First-principles data

With RPBE, we obtain for an In dopant on a Ru site (In_Ru) in cubic ruthenium aluminide (Pm3̄m) (remark: not checked against measurements) a formation energy relative to that of In's most stable site (extreme Ru-rich limit, where a native defect costs no energy) of 1.05 eV, a formation energy relative to that of In's most stable site (extreme Al-rich limit, where a native defect costs no energy) of 0.00 eV and a formation energy relative to that of In's most stable site (chemical potentials midway between their two extremes) of 0.01 eV.

With r²SCAN, we obtain for interstitial In in CoSi2 (Fm-3m) (remark: not checked against measurements; may not be converged with the cell's size) a formation energy relative to that of In's most stable site (extreme Co-rich limit, where a native defect costs no energy) of 2.97 eV, a formation energy relative to that of In's most stable site (extreme Si-rich limit, where a native defect costs no energy) of 2.50 eV and a formation energy relative to that of In's most stable site (chemical potentials midway between their two extremes) of 2.74 eV.

With RPBE, we obtain for an In dopant on a Si site (In_Si) in tetragonal molybdenum disilicide (I4/mmm) (remark: not checked against measurements) a formation energy relative to that of In's most stable site (extreme Mo-rich limit, where a native defect costs no energy) of 0.00 eV, a formation energy relative to that of In's most stable site (extreme Si-rich limit, where a native defect costs no energy) of 1.70 eV and a formation energy relative to that of In's most stable site (chemical potentials midway between their two extremes) of 0.00 eV.

With GGA-PBEsol, we obtain for an In dopant on a Ni site (In_Ni) in cubic nickel monoaluminide (Pm3̄m) (remark: not checked against measurements) a formation energy relative to that of In's most stable site (extreme Ni-rich limit, where a native defect costs no energy) of 2.70 eV, a formation energy relative to that of In's most stable site (extreme Al-rich limit, where a native defect costs no energy) of 0.71 eV and a formation energy relative to that of In's most stable site (chemical potentials midway between their two extremes) of 1.70 eV.